Simulation summary

HSE06 with spin-orbit coupling where it matters, averaged at 300 K, over all directions predicts that BaMgCdAs2 [P4/nmm] (carriers: both) has a direction-averaged hole mass from HSE06 of 0.51 m_0.

HSE06 with spin-orbit coupling where it matters, averaged at 300 K, over all directions gives TiSn2O4 [P42/mbc] (carriers: holes) a direction-averaged hole mass from HSE06 of 1.34 m_0.

HSE06 with spin-orbit coupling where it matters, averaged at 300 K gives LiZnInAsP [Pmm2] a direction-averaged hole mass from HSE06 of 0.25 m_0.

HSE06 with spin-orbit coupling where it matters, averaged at 300 K, over all directions predicts that ZrO2 [P42/nmc] (carriers: holes) has a direction-averaged hole mass from HSE06 of 1.76 m_0.

HSE06 with spin-orbit coupling where it matters, averaged at 300 K gives Ca3PbS4 [I4/mmm] (carriers: both) a direction-averaged hole mass from HSE06 of 0.18 m_0.

HSE06 with spin-orbit coupling where it matters, averaged at 300 K, over all directions gives In2MoN4 [Fd-3m] a direction-averaged hole mass from HSE06 of 0.69 m_0.

HSE06 with spin-orbit coupling where it matters, averaged at 300 K, over all directions gives MgSi5C5 [P3m1] a direction-averaged hole mass from HSE06 of 0.61 m_0.

HSE06 with spin-orbit coupling where it matters, averaged at 300 K gives tetragonal thallium indium diselenide [I4/mcm] (carriers: both) a direction-averaged hole mass from HSE06 of 0.44 m_0.